ordered LiMg0.75Zn0.25As (P-43m) | PBEsol+D3(BJ) (remark: doubtful: it includes the strain energy of another functional's geometry) | energy of formation: -0.67 eV per atom
YScNi4Ga2 (P-6m2) | AM05 | volume: 14.9 Å³ per atom
SrVO2 (R-3m) | CHGNet 0.3.0 (machine-learned potential) (remark: not the ground state) | shear modulus (Hill average): 57.96 GPa | Young's modulus (Hill average): 145.4 GPa | elastic constant C11: 194.0 GPa | elastic constant C12: 65.10 GPa | elastic constant C13: 63.48 GPa | elastic constant C33: 130.4 GPa
TaNb6Pd (Pm-3) | DFT-PBEsol (remark: without LO-TO splitting) | top optical phonon: 256 cm⁻¹
GaAlB2N4 (Amm2) | rMGGAC | mean electron mass: 0.47 electron masses
TaIr2In (I4/mmm) | DFT-HSE06 | volume: 16.1 Å³ per atom
ordered PrMn2Si1.5Ge0.5 (Amm2) | PBEsol+SOC (remark: doubtful) | net moment: 1.02 μB per atom
ordered Mg0.75Zn0.25O (Cmmm), +2.4% biaxial strain in the (001) plane | DFT-HSE06 | theoretical smallest direct gap: 5.011 eV